Within r2SCAN meta-GGA, a Sr–vacancy defect pair (Sr_{La}–V_{O}) in hexagonal La2O3 (in its lowest form at each charge) (remark: not checked against measurements) is found to have a minimum eigenvalue of the elastic dipole tensor P(q = -1), electron chemical potential at the VBM (positive for a defect that expands the host) of 4.7 eV, a middle eigenvalue of the elastic dipole tensor, charge state -1, E_F at the valence band maximum (positive for lattice expansion) of 8.5 eV and a maximum principal elastic dipole, charge -1, E_F − E_VBM = 0 (positive for expansion) of 9.2 eV.
Within DD-r2SCAN, a Nb–S defect pair (Nb_{Hf}–S_{O}) in monoclinic HfO2 (in its lowest form at each charge) (remark: the supercell may bias an open shell's anisotropy; not checked against measurements) is found to have a lowest principal elastic dipole moment at charge 0 (positive sign: defect expands the lattice) of -4.4 eV, an intermediate eigenvalue of the elastic dipole tensor in charge state 0 (positive for lattice expansion) of 5.0 eV and a largest eigenvalue of the defect force-dipole tensor at charge 0 (positive when the defect expands the lattice) of 20.0 eV.
A C–Ga defect pair (C_{O}–Ga_{Zr}) in baddeleyite (ZrO2) (in its lowest form at each charge) was studied in DD-r2SCAN (remark: the supercell may bias an open shell's anisotropy; not checked against measurements), where its minimum eigenvalue of the elastic dipole tensor P(q = +2), electron chemical potential at the VBM (positive for a defect that expands the host) equals -3.8 eV, its middle eigenvalue of the elastic dipole tensor, charge state +2, E_F at the valence band maximum (positive for lattice expansion) equals 3.7 eV and its maximum principal elastic dipole, charge +2, E_F − E_VBM = 0 (positive for expansion) equals 8.3 eV.
A Mg–vacancy defect pair (Mg_{In}–V_{In}) in bixbyite In2O3 (space group Ia-3) (in its lowest form at each charge) was studied in r2SCAN meta-GGA (remark: the supercell may bias an open shell's anisotropy; not checked against measurements), where its minimum eigenvalue of the elastic dipole tensor P(q = -1), electron chemical potential at the VBM (positive for a defect that expands the host) equals -8.8 eV, its middle eigenvalue of the elastic dipole tensor, charge state -1, E_F at the valence band maximum (positive for lattice expansion) equals -1.0 eV and its maximum principal elastic dipole, charge -1, E_F − E_VBM = 0 (positive for expansion) equals 0.9 eV.
A Si–Zr defect pair (Si_{Al}–Zr_{Al}) in alpha-Al2O3 (in its lowest form at each charge) was studied in DD-r2SCAN (remark: not checked against measurements), where its minimum eigenvalue of the elastic dipole tensor P(q = -2), electron chemical potential at the VBM (positive for a defect that expands the host) equals 16.8 eV, its middle eigenvalue of the elastic dipole tensor, charge state -2, E_F at the valence band maximum (positive for lattice expansion) equals 60.9 eV and its maximum principal elastic dipole, charge -2, E_F − E_VBM = 0 (positive for expansion) equals 60.9 eV.
Au on Ge's site in rutile GeO2 (space group P42/mnm) (in its lowest form at each charge) was studied in r2SCAN meta-GGA (remark: not checked against measurements), where its minimum eigenvalue of the elastic dipole tensor P(q = +1), electron chemical potential at the VBM (positive for a defect that expands the host) equals 6.8 eV, its middle eigenvalue of the elastic dipole tensor, charge state +1, E_F at the valence band maximum (positive for lattice expansion) equals 9.2 eV and its maximum principal elastic dipole, charge +1, E_F − E_VBM = 0 (positive for expansion) equals 15.0 eV.
Within HSE06 hybrid DFT, an O–S defect pair (O_{C}–S_{C}) in 4H-SiC (in its lowest form at each charge) (remark: not checked against measurements) is found to have a minimum eigenvalue of the elastic dipole tensor P(q = +1), electron chemical potential at the VBM (positive for a defect that expands the host) of 6.7 eV, a middle eigenvalue of the elastic dipole tensor, charge state +1, E_F at the valence band maximum (positive for lattice expansion) of 11.8 eV and a maximum principal elastic dipole, charge +1, E_F − E_VBM = 0 (positive for expansion) of 30.7 eV.
Within r2SCAN meta-GGA, a Sb–C defect pair (Sb_{Si}–C_{i}) in diamond cubic Si (in its lowest form at each charge) is found to have a lowest principal elastic dipole moment at charge 0 (positive sign: defect expands the lattice) of 2.5 eV, an intermediate eigenvalue of the elastic dipole tensor in charge state 0 (positive for lattice expansion) of 9.6 eV and a largest eigenvalue of the defect force-dipole tensor at charge 0 (positive when the defect expands the lattice) of 22.2 eV.
Within DD-r2SCAN, In on Ge's site next to a vacancy of Ge in diamond-cubic Ge (space group Fd-3m) (in its lowest form at each charge) is found to have a minimum eigenvalue of the elastic dipole tensor P(q = -2), electron chemical potential at the VBM (positive for a defect that expands the host) of -18.6 eV, a middle eigenvalue of the elastic dipole tensor, charge state -2, E_F at the valence band maximum (positive for lattice expansion) of -3.1 eV and a maximum principal elastic dipole, charge -2, E_F − E_VBM = 0 (positive for expansion) of 2.2 eV.
Within HSE06 hybrid DFT, As on Ga's site next to Zn on Ga's site in zinc-blende GaAs (space group F-43m) (in its lowest form at each charge) is found to have a lowest principal elastic dipole moment at charge 0 (positive sign: defect expands the lattice) of 1.6 eV, an intermediate eigenvalue of the elastic dipole tensor in charge state 0 (positive for lattice expansion) of 3.3 eV and a largest eigenvalue of the defect force-dipole tensor at charge 0 (positive when the defect expands the lattice) of 3.6 eV.
C on As's site next to Sn on In's site in CuAu-I ordered InGaAs2 (space group P-4m2) (an ordered alloy, in its lowest form at each charge) was studied in r2SCAN meta-GGA (remark: not checked against measurements), where its lowest principal elastic dipole moment at charge 0 (positive sign: defect expands the lattice) equals -12.3 eV, its intermediate eigenvalue of the elastic dipole tensor in charge state 0 (positive for lattice expansion) equals -12.2 eV and its largest eigenvalue of the defect force-dipole tensor at charge 0 (positive when the defect expands the lattice) equals -10.3 eV.
Within r2SCAN meta-GGA, a B–H defect pair (B_{Be}–H_{i}) in wurtzite BeO (in its lowest form at each charge) (remark: the pair may not be bound; not checked against measurements) is found to have a minimum eigenvalue of the elastic dipole tensor P(q = +2), electron chemical potential at the VBM (positive for a defect that expands the host) of -0.5 eV, a middle eigenvalue of the elastic dipole tensor, charge state +2, E_F at the valence band maximum (positive for lattice expansion) of 0.0 eV and a maximum principal elastic dipole, charge +2, E_F − E_VBM = 0 (positive for expansion) of 15.1 eV.
A gallium–antimony divacancy (V_{Ga}–V_{Sb}) in zincblende GaSb (space group F-43m) (in its lowest form at each charge) was studied in DD-r2SCAN (remark: not checked against measurements), where its minimum eigenvalue of the elastic dipole tensor P(q = -2), electron chemical potential at the VBM (positive for a defect that expands the host) equals -19.5 eV, its middle eigenvalue of the elastic dipole tensor, charge state -2, E_F at the valence band maximum (positive for lattice expansion) equals -9.7 eV and its maximum principal elastic dipole, charge -2, E_F − E_VBM = 0 (positive for expansion) equals -7.6 eV.
Within DFT (PBEsol), interstitial Ge in cubic BAs (space group F-43m) (in the lowest form on its migration path) (remark: not checked against measurements) is found to have a lowest principal elastic dipole moment at charge 0 (positive sign: defect expands the lattice) of 17.8 eV, an intermediate eigenvalue of the elastic dipole tensor in charge state 0 (positive for lattice expansion) of 22.3 eV and a largest eigenvalue of the defect force-dipole tensor at charge 0 (positive when the defect expands the lattice) of 38.6 eV.
Ge on Ga's site next to Li on Ga's site in wurtzite GaN (space group P63mc) (in its lowest form at each charge) was studied in HSEsol (remark: not checked against measurements), where its minimum eigenvalue of the elastic dipole tensor P(q = -1), electron chemical potential at the VBM (positive for a defect that expands the host) equals -1.5 eV, its middle eigenvalue of the elastic dipole tensor, charge state -1, E_F at the valence band maximum (positive for lattice expansion) equals -1.2 eV and its maximum principal elastic dipole, charge -1, E_F − E_VBM = 0 (positive for expansion) equals 1.0 eV.
Within DD-r2SCAN, C on P's site next to a vacancy of P in zinc-blende InP (space group F-43m) (in its lowest form at each charge) is found to have a lowest principal elastic dipole moment at charge 0 (positive sign: defect expands the lattice) of -19.0 eV, an intermediate eigenvalue of the elastic dipole tensor in charge state 0 (positive for lattice expansion) of -12.4 eV and a largest eigenvalue of the defect force-dipole tensor at charge 0 (positive when the defect expands the lattice) of -9.1 eV.